Formula	Case	Method	Remark	Shortest bond length Hf-O [Å]	Longest bond length Hf-O [Å]
pristine (001) facet of m-HfO2	surface Hf atom (bonded to 6 O; 0.8 Å below the adsorbate-free surface's top heavy atom) beside intact adsorbed pyridine, coverage 0.95 per nm²	r2SCAN+rVV10	the surface is metastable, as it has a lower form; a bond of the surface opens	2.01	2.28